DFT results

1. otherwise H-covered Si(110), reaction SiH2Br2(g) → SiH2Br* + Br* (dissociative adsorption) at two bonded surface atoms (bare Si and bare Si), 1.25 nm² cell: r²SCAN+rVV10 change in the cell's outward dipole (at the transition state, from the surface before the step) 0.04 e Å, Hirshfeld charge of the reacting Br atom (at the transition state) 0.10 e, change in the cell's outward dipole (with the products adsorbed, from the surface before the step) -0.17 e Å